r2SCAN shifted to the HSE06 gap run on monoclinic K6H5Cl (C2/m) finished: direct optical absorption onset E_onset at 1 μm⁻¹ = 4.93 eV, calculated absorption edge offset above Eg = 0.02 eV, direct optical absorption onset E_onset at 10 μm⁻¹ = 5.01 eV, optical absorption coefficient for vertical transitions at a wavelength of 589 nm = 0.00 per μm, limiting efficiency of a 0.5-micrometre-thick solar cell based on the direct absorption spectrum = 0.0 %
r2SCAN+U run on monoclinic Co2TeO3 (C2/c) finished: m*_DOS (electrons) = 2.2 m0, 300 K effective density of conduction-band states NC = 8.1e+19 per cm³, energy offset of the next same-spin conduction band = 0.00 eV, valence-band hole effective mass = 1.1 m0, valence band DOS mass = 3.7 m0, effective density of states in the valence band at 300 K = 1.8e+20 per cm³
r²SCAN run on Ca2Ni4AlSi3 (P-4m2) finished: colour parameter L* = 78, a* = 4, CIELAB b* = 3, chroma in the CIE L*a*b* colour space = 4
HSE run on LiRaH3 (Pm-3m) finished: calculated smallest direct gap = 4.18 eV, calculated band-gap energy (incl. SOC) = 3.39 eV, calculated minimum vertical band gap in the presence of SOC = 4.20 eV